Simulation summary

We ran r2SCAN+rVV10//rev-vdW-DF2 on dissociation of adsorbed WF$_6$ into WF$_5$* and F* on Si-terminated t-WSi$_2$(112) (tetragonal) (remark: the same calculation in rev-vdW-DF2 missed its lab check; the saddle is mainly another motion than the bond's breaking) and found that its barrier height from the adsorbed reactant to the transition state is 0.08 eV and its transition-state energy referenced to the vapour-phase reactant is -1.36 eV.
When the reaction cyclo[C(CHCH)CHCHCHCHCH]* → cyclo[C(CHCH)CCHCHCHCH]* + H* on Mo(321) is calculated with optB88-vdW//rev-vdW-DF2 (remark: the same calculation in rev-vdW-DF2 missed its lab check), the barrier height from the adsorbed reactant to the transition state is 0.94 eV.
We ran RPBE//rev-vdW-DF2 on CHCHO(a) → C$_2$H$_2$(a) + O(a) on the Rh(211) facet and found that its barrier height from the adsorbed reactant to the transition state is 1.05 eV.
We ran rev-vdW-DF2 on the surface reaction MoO(NH$_2$)(ads) → Mo(NH)(OH)(ads) on Mo/N-terminated β-Mo$_2$N(001) (remark: this method missed its lab check; a much lower path may exist) and found that its barrier height from the adsorbed reactant to the transition state is 2.57 eV.